Simulation summary

Compound  Symmetry  Case  Theory  Result  measured
trigonal Cu$_2$ScGaO$_4$  P-3m1, No. 164  -  r2SCAN+U  bulk modulus 156 GPa  -
BaSnGePN5  P212121  -  r2SCAN+rVV10  density 5.49 g/cm³; energy above competing phases 33 meV/atom; cohesive energy 4.77 eV/atom  -
cubic Ni$_6$SiO$_8$  Fm-3m, No. 225  -  DFT-HSE06  calculated band gap 4.7 eV  -
monoclinic In$_2$Te$_3$S$_2$  C2/m, No. 12  temperature: 300, bands: hse06, carriers: electrons, doping: 19  strained cells' levels (r2SCAN, without spin-orbit coupling)  electrons' deformation potential 2.1 eV  -
orthorhombic Cs$_2$Ba$_3$O  Pmmn, No. 59  -  r2SCAN, for the best-conducting or the mean polarisation  energy of the lowest plasmon for the best-conducting or the mean polarisation 3.19 eV  -
orthorhombic Gd$_2$Fe$_3$Ni$_7$  Cmmm, No. 65  (112) surface plane  DFT-r2SCAN  surface energy 2.1 J/m²  -
orthorhombic PtO$_2$  Cmce, No. 64  -  rev-vdW-DF2  density 10.21 g/cm³; energy above competing phases 57 meV/atom  PtO2 (phase not stated): density 10200 kg/m³, or 10.2 g/cm³ (298 K)
monoclinic InS  C2/m, No. 12  -  HSE06 with spin-orbit coupling where it matters, at 300 K  density-of-states mass of the holes in HSE06 0.98 mₑ  -
hexagonal MnCN$_2$  P6$_3$/mmc, No. 194  -  DFT-r2SCAN  net moment 0.0 μB per atom  -
tetragonal ScHf$_7$Os$_8$  P4/mmm, No. 123  -  DFT-r2SCAN  net moment 0.0 μB per atom  -
orthorhombic HfZr$_2$O  Pnna, No. 52  (113) surface plane  DFT-r2SCAN  work function 3.7 eV  -
orthorhombic Hf$_7$TaNi$_4$  Imma, No. 74  -  DFT-r2SCAN  net moment 0.0 μB per atom  -